Computed values

reactant complex of the gas-phase reaction Ru(C2H5)Cp(CO)2 + C6H5OH → Ru(OC6H5)Cp(CO)2 + C2H6, singlet; second reactant: a molecular model of a phenolic hydroxyl; surface modeled: an oxidised carbon mask, or a resist; ωB97X-D3(BJ); hydrogen–carbon distance for the bond that the reaction forms 3.14 Å; hydrogen-carbon bond order from Mayer analysis for the bond that the reaction forms 0.00
model structure 3 for the SiO2-on-Si(001) system, O atom (bonded to 2 Si at 1.60 Å with an angle of 156°; 2.9 Å from the defect's centre; 4.6 Å into the amorphous SiO2 from the other interface) at an O dangling bond (backed by one Si) with F in place of the O (charge 0; 5.4 Å into the amorphous SiO2 from the interface) in a stack; PBEsol ΔSCF on HSE06 geometries (remark: atoms' shifts narrowly missed their lab check; one small model of the interface); E_B − ⟨E_B⟩ for O 1s (average taken inside the amorphous SiO2 without the defect) -0.11 eV; initial-state component of the O 1s binding-energy shift, referenced to the average peak position inside the pristine a-SiO2 -0.12 eV; O 1s final-state shift, referenced to the mean peak position in the interior of the pristine amorphous SiO2 0.01 eV